Computed values

DFT (PBE) run on ordered In0.5Al0.25Ga0.25P0.5As0.5 (#1), 2 + 2 superlattice finished: directional harmonic mean hole mass ⟨1/mh*⟩⁻¹ = 0.104 m0
HSE06 hybrid DFT run on tin disulfide (SnS2), ultrathin sheet finished: calculated band gap Eg = 2.4 eV
DFT (PBE) run on FeMnS2O8 (#12), 1 + 1 superlattice finished: formation enthalpy = -1.3 eV per atom
DFT (PBEsol) run on Nb2ScLaO8 (#82) finished: volume = 12 Å³/atom
DFT (PBE) run on ordered Sn0.5Si0.25Ge0.25 (#10), 1 + 1 superlattice finished: volume = 29 Å³/atom
DFT (PBEsol) run on ordered BaTe0.5Se0.5 (#123), 3 + 3 superlattice finished: volumetric mass density = 5.128 g/cm^3, average nearest-neighbor distance = 3.313 Å, a-axis lattice constant = 4.800 Å, lattice parameter c = 20.29 Å, average bond length from Te to its 6 closest atoms = 3.425 Å, average bond length from Se to its 6 closest atoms = 3.355 Å
GFN1-xTB (tight binding) run on WMoSe4 (P-6m2) finished: stiffness matrix element C44 = 10.33 GPa, Voigt-Reuss-Hill Poisson ratio ν_VRH = 0.249
rVV10 run on NbTaCS (#44) (remark: doubtful: the average over energy may be far from the value at the Fermi level itself, and can even change the other way) finished: DOS within ~0.4 eV of EF = 0.178 states/eV per atom
DFT (PBE) run on magnesium metagermanate (MgGeO3) (#8) (remark: doubtful: it includes the strain energy of another functional's geometry) finished: formation enthalpy = -1.9 eV per atom; vs experiment: MgGeO3 (phase not stated): formation enthalpy = -1208.3 kJ/mol (298 K)
DFT (PBE) run on H2CaCdO2Cl2 (#156), 1 + 1 superlattice finished: formation enthalpy = -1.6 eV per atom
PET-MAD-S 1.6 (machine-learned potential) run on trigonal magnesium arsenide finished: formation enthalpy = -0.8 eV per atom; vs experiment: Mg3As2 (phase not stated): formation enthalpy = -371.5 kJ/mol (298 K)
DFT (PBEsol) run on WZrN2 (#187), 2 + 2 superlattice finished: formation enthalpy = -0.9 eV per atom
r2SCAN meta-GGA run on AgMgLi2 (#123), 1 + 1 superlattice finished: formation enthalpy = -0.1 eV per atom
DFT (PBEsol) run on ordered Ba0.5Sr0.5ZrO3 (#225) finished: conduction-band effective mass = 0.48 m0
RPBE run on CsLuScCAs (P4mm), 2 + 2 superlattice (remark: doubtful: it includes the strain energy of another functional's geometry) finished: formation enthalpy = -0.5 eV per atom
PET-MAD-S 1.6 (machine-learned potential) run on ordered Hf1.5Zr0.5SiN (#6) finished: volume = 15 Å³/atom
PET-MAD-S 1.6 (machine-learned potential) run on AlIn2As2Sb (#156) finished: volume = 29 Å³/atom
PBE+D3(BJ) run on cadmium chloride (CdCl2), ultrathin sheet finished: IP = 8.0 eV
GFN1-xTB (tight binding) run on Ga2Al2As3Sb (C2) finished: bulk elastic modulus = 61 GPa
PBE+D3(BJ) run on ordered Hf0.5Zr0.5S0.5Se0.5Te (#156), 1 + 1 superlattice finished: volume = 26 Å³/atom
SevenNet-l3i5+D3(BJ) (machine-learned potential) run on ordered GaSe0.5S0.5, ultrathin sheet, two layers, turned 180°, Se over S finished: binding energy per unit area between the two layers = 0.210 J m⁻²
MACE-MPA-0 (machine-learned potential) run on CdHg2Zn3Se3S3 (Cm), 1 + 1 superlattice finished: formation enthalpy = -0.5 eV per atom
DFT (PBEsol) run on NiCoHf (#115), 2 + 2 superlattice finished: DOS within ~0.4 eV of EF = 1.067 states/eV per atom, DOS spin polarization near EF = -18.33 %, largest atomic spin magnetic moment = 0.453 Bohr magnetons
LDA (VWN) run on ScLi (#123), 1 + 1 superlattice finished: DOS within ~0.4 eV of EF = 1.312 states/eV per atom